We ran PBEsol ΔSCF on r²SCAN+rVV10 geometries on a surface Al atom (bonded to 5 O, and to F of the adsorbate; 3.3 Å below the adsorbate-free surface's top heavy atom) beside reacted ClF3 (split into ClFO (with O from the slab, with no bond to the surface) and 2 × F (on Al)) on a-Al2O3 (7.2 OH/nm²) (0.90 nm⁻² coverage) (remark: its lab check passed, but had no case like this; one small patch, and a learned potential made the glass; the surface is metastable, as it has a lower form; other products may be lower) and found that its ΔBE(Al 2p3/2) vs. the substrate peak is -0.04 eV.